trigonal intermetallic Fe₂CoNi [P3m1] by MACE-MPA-0 (machine-learned potential) => heat of formation 0.0 eV per atom
tausonite (strontium titanate) by GGA-PBEsol => heat of formation -3.3 eV per atom; vs measured: formation enthalpy = -397 kcal/mol (perovskite, 298 K)